Q: What does r2SCAN+rVV10 give for BaSnP$_{2}$S$_{6}$ (space group Pc, No. 7)?
A: The mean atomic volume is 24.7 Å³ per atom.

Measurements on La3In (Pm-3m) find a band gap of 0 eV (a metal, no gap).
Q: What does r2SCAN+rVV10 give for L12 La3In (space group Pm-3m)?
A: The theoretical E$_{gap}$ is 0.00 eV.